DFT results

Ga3Al2N4P (Cm, No. 8); PBEsol; formation energy -0.75 eV per atom
Sb4Se3 (R-3m); rev-vdW-DF2; formation energy -0.18 eV per atom
Al5N2AsSb2 (R3m); PET-OMAD-S (machine-learned potential); formation energy -0.30 eV per atom
Hg2Zn3STe4 (R3m); LDA; formation energy -0.32 eV per atom
RbNaZnSe2 (I-4m2, No. 119); PBEsol+D3; formation energy -1.00 eV per atom
Ti6Nb2CN (Fm-3m, No. 225); HSE06; formation energy -0.58 eV per atom
ZrCoCuZn (F-43m); RPA@PBEsol (remark: doubtful: it includes the strain energy of another functional's geometry); formation energy -0.16 eV per atom
Zn2Cd3Te5 (I-4m2); r2SCAN; formation energy -0.55 eV per atom
Rh2GeSb (Pmc21, No. 26); optB86b-vdW; formation energy -0.51 eV per atom
MgZn3Se2Te2 (P3m1); r2SCAN+D3(BJ); formation energy -0.74 eV per atom
Mg2Zn4SeTe5 (P3m1); TPSS (remark: doubtful: it includes the strain energy of another functional's geometry); formation energy -0.59 eV per atom
potassium trithioantimonate(III) (K3SbS3) (R3m, No. 160); MS2; formation energy -1.02 eV per atom
YScSeS (Cm, No. 8); rMS-RPBEl (remark: doubtful: it includes the strain energy of another functional's geometry); formation energy -1.78 eV per atom
CsAlSi (P-6m2, No. 187); MS2; formation energy -0.05 eV per atom
caesium azide (CsN3) (P4/mmm, No. 123); WC; formation energy -0.19 eV per atom [measured: CsN3 (I4/mcm): formation enthalpy = -9.92 kJ/mol]
AuAlS2 (I4/mcm, No. 140); AM05; formation energy -0.46 eV per atom
ordered Al0.75Ga0.25P0.25Sb0.75 (Amm2, No. 38); rev-vdW-DF2 (remark: doubtful: it includes the strain energy of another functional's geometry); formation energy -0.19 eV per atom
Sr3As2O8 (R-3m, No. 166); r2SCAN; formation energy -2.52 eV per atom [measured: formation enthalpy = -800.7 kcal/mol, or -2.671 eV/atom (single crystal, 298 K)]
VNb2C2 (Immm); MACE-MPA-0 (machine-learned potential); formation energy -0.55 eV per atom
Sr2PtAl2Ga (P-6m2, No. 187); BLYP; formation energy -0.83 eV per atom
LiSnN (P63mc); HSE06 (remark: doubtful: it includes the strain energy of another functional's geometry); formation energy -0.19 eV per atom
VCr7 (I4/mmm, No. 139); HSE06 (remark: doubtful: a missing or small moment may come from starting with too little spin, or none); formation energy 0.86 eV per atom
AlFBrI (R3m, No. 160); r2SCAN+D3(BJ); formation energy -1.41 eV per atom
Ti3MoC4 (R-3m, No. 166); r2SCAN-L; formation energy -0.78 eV per atom
ZnTaPt2 (Pmm2); r2SCAN; formation energy -0.57 eV per atom
SrRuRhSi2 (I-4m2); PET-OMat-S (machine-learned potential); formation energy -0.80 eV per atom
B19 WIr; SCAN+rVV10 (remark: doubtful: it includes the strain energy of another functional's geometry); formation energy -0.35 eV per atom
HfTaCoNi (Amm2); rev-vdW-DF2; formation energy -0.38 eV per atom
lithium astatide (LiAt) (F-43m, No. 216); PET-MAD-S 1.6 (machine-learned potential); formation energy -1.28 eV per atom
Sn3Ge3S3Te2Se (Cm); r2SCAN; formation energy -0.23 eV per atom
Y2PTe (R-3m, No. 166); SCAN; formation energy -1.77 eV per atom
Sr3Sb2O8 (R-3m, No. 166); r2SCAN; formation energy -2.31 eV per atom